Simulation summary

formula; symmetry; functional; remark; ΔE_f [eV/atom]
Ba2SrMn2O6; I4/mmm; PBE+U; -; -2.62
Ga2AsSb; R3m, #160; LDA; -; -0.21
ZrTaSi2; Pmmm, #47; r²SCAN; -; -0.34
Na6SbBi; P-6m2, #187; r²SCAN; doubtful: it includes the strain energy of another functional's geometry; -0.54
Ru2FeV; Fm-3m, #225; PET-OMat-S (machine-learned potential); -; -0.09
Fe2Co3Ni3; Pmmm, #47; PBEsol; doubtful: it includes the strain energy of another functional's geometry; -0.03
AgGaVO4; Imma, #74; PBE+U; -; -1.82
Mo2ZrN3; P-3m1; MACE-MPA-0 (machine-learned potential); -; -0.66
Al5N2P2As; Cm, #8; PBE; -; -0.69
CdZnSiGeO6; R3, #146; PBEsol; -; -1.88
Mo4S5Te3; Pm, #6; PBE+D3(BJ); -; -0.68
ZrSi4C3Ge2; P3m1, #156; PET-OMAD-S (machine-learned potential); doubtful: it includes the strain energy of another functional's geometry; 0.02
Ni2PF; R-3m; LDA; doubtful: it includes the strain energy of another functional's geometry; -0.76
Y2Sc3N5; Immm, #71; PBE; -; -1.84
BaPbPI; Pmm2; PET-OMAD-S (machine-learned potential); -; -0.63
NaAuH2O2; Pm; r2SCAN+D4; doubtful: it includes the strain energy of another functional's geometry; -0.75